DFT results

When monoclinic MnNi5 [C2/m] is calculated with PBEsol+DMFT, the largest local d moment surviving at long times in the paramagnet is 3.254 μB and the max. instantaneous d moment is 3.475 μB.
When triclinic C6H23N3NiO7S [P-1] is calculated with PBEsol+DMFT, the largest local d moment surviving at long times in the paramagnet is 1.863 μB and the max. instantaneous d moment is 1.900 μB.